Cu4P3S4 (space group P-1), cell parameters taken from Cu4P3Se4 by DFT (PBEsol) -> electron band mass 0.51 m_e
C14H18Au2Cl4N2 (space group C2/m), +1.5% biaxial strain in the (001) plane by rVV10 -> hole eff. mass (directional harmonic avg.) 1.423 m_e, strain energy Es 0.466 meV per atom, mean biaxial stress (tension positive) 0.439 GPa
GaCu2Pd4Y (space group R-3m) by r2SCAN meta-GGA -> a-axis length 4.385 angstrom, length of lattice vector c 22.23 angstrom, calculated density 9.575 g/cm^3, nearest-neighbor distance averaged over all atoms 2.576 angstrom
GaAsS4 (space group I-4) by r2SCAN meta-GGA -> arithmetic mean of the Voigt and Reuss shear moduli 15.28 GPa, E_Hill 37.55 GPa, elastic stiffness c11 40.87 GPa, elastic stiffness c12 2.06 GPa, elastic stiffness c13 23.83 GPa